Task: estimate the DFT (r2SCAN) result for Sr₂SmCu₂NbO₈ in No. 140 (remark: 4f levels left out; 4f moments left out).
Answer: pressure derivative of the band gap 4.1 meV/GPa, computed hydrostatic deformation potential of the gap (dE_g/dlnV) -0.58 eV, computed rate of change of the minimum vertical gap with the natural logarithm of volume 0.17 eV, fractional change in magnetic moment per fractional change in volume 0.29 and incompressibility K 141 GPa

Task: estimate the r2SCAN+rVV10 result for AlPSe₂S₂ in No. 1.
Answer: pressure derivative of the band gap -110 meV/GPa, computed hydrostatic deformation potential of the gap (dE_g/dlnV) 2.87 eV, computed rate of change of the minimum vertical gap with the natural logarithm of volume 0.21 eV and incompressibility K 26.2 GPa